PET-OMAD-S (machine-learned potential) predicts that monoclinic La4BiAs2Te (P2/m) has a volume of 31.5 Å3/atom. PBEsol+SOC predicts that the (110) surface of GdCu (Pm-3m) (9.7 Å film) has a magnetic moment of 3.58 μB/atom. PBEsol predicts that a neutral Rh-on-Zn antisite defect in cubic RhZnSn (F-43m) (24-atom cell) has an electronic density of states near the Fermi level (within about 0.4 eV) of 0.556 states/eV per atom. r²SCAN+rVV10 gives a Ge dopant on a Bi site in rhombohedral CsLi2BiBr6 (R-3) (1 in 4) a cell spin magnetic moment of 1 μB and a maximum spin magnetic moment on a single atom of 0.246 μB. HSE06 gives the (010) surface of FrHPo (Amm2) (6.2 Å film) a calculated band gap of 0.36 eV. r2SCAN predicts that As substituting for Se (next to 2 Hg and 2 Zn) in CdHg2Zn2Se5 (F222) (1 in 15) has an a-axis length of 5.900 Å, a lattice parameter b of 5.894 Å, a unit cell dimension c of 30.40 Å, an average bond length at the dopant site (4 nearest neighbors) of 2.484 Å and a ΔV/V (per-atom volumes) of -0.304 %. TASK gives a (001)-oriented orthorhombic CdHgTe2 surface (Pnma) (18.0 Å film) a CBM depth below vacuum of 3.58 eV. PBEsol gives a (010)-oriented monoclinic Ge2Sb2SeTe4 surface (Cm) (5.9 Å film) a surface energy of 0.16 J m-2. EAM (force field) predicts that tetragonal CoPt4Ni (P4/mmm) has a lowest Γ-point phonon frequency excluding acoustic modes (imaginary reported as negative) of 58.51 cm-1. HSE06 predicts that the (010) surface of CaLaNiCu (Amm2) (3.9 Å film) has a work function φ of 2.69 eV. TPSS predicts that tetragonal SrRh2P2 (I4/mmm) has an electronic density of states near the Fermi level (within about 0.4 eV) of 0.654 states/eV per atom. PBEsol+U gives S substituting for Se in NpOSe (P4/nmm) (1 in 8) a cell spin magnetic moment of 24.83 μB and a maximum spin magnetic moment on a single atom of 2.998 μB. r²SCAN+rVV10 predicts that rhombohedral V2CrGaO6 (R3) has a maximum spin magnetic moment on a single atom of 2.428 μB. WC predicts that Au substituting for Ni (next to 4 C) in CsNiC2N2Cl (I4/mmm) (1 in 4) has a maximum spin magnetic moment on a single atom of 1.451 μB. r²SCAN+SOC gives a neutral Ag-on-Pt antisite in MgPtPdAg (Pmmm) (32-atom cell) an electronic density of states near the Fermi level (within about 0.4 eV) of 0.347 states/eV per atom. r²SCAN+D3(BJ)-ATM predicts that Br substituting for O in cubic Sc2O3 (Ia-3) (1 in 24) has a cell spin magnetic moment of 1 μB and a maximum spin magnetic moment on a single atom of 0.160 μB. PBEsol predicts that the (110) surface of LaYAg2 (Fm-3m) (10.4 Å film) has a surface energy of 0.94 J m-2. PET-OMat-S (machine-learned potential) predicts that monoclinic Sr2Pb4Te3Se3 (C2/m) has a shear sound speed (polycrystalline) of 1.769 km/s and a θD^el of 181.9 K. LDA gives monoclinic Ba3Pd2PtMn3Ga3 (Cm) a magnetic moment of 0.84 μB/atom. PET-OMat-S (machine-learned potential) predicts that monoclinic Mn6Al11Tl (C2/m) (close pair) (remark: not the ground state) has a binding energy Eb of the defect pair (negative for attraction) of -0.125 eV. HSE06 predicts that a (100)-oriented orthorhombic In2AlN2As surface (Imm2) (5.5 Å film) has a valence band maximum below the vacuum level of 5.67 eV. BEEF-vdW gives a (10-11)-oriented rhombohedral Rh4Co surface (R-3m) (4.6 Å film) a magnetic moment of 0.51 μB/atom. BEEF-vdW gives a neutral Sr monovacancy (site 1 of 2) in orthorhombic Sr4MoAlO8 (Cmmm) (28-atom cell) (remark: doubtful: differences from other cells or methods may come from unequal k-meshes, smearings or other settings) a maximum spin magnetic moment on a single atom of 0.000 μB. HSE06 gives a neutral Sc vacancy (site 2 of 4) in Sc4InAl2N7 (Cm) (42-atom cell, from the pure elements) (remark: doubtful: it includes the strain energy of another functional's geometry) a formation energy E_f of 11.00 eV.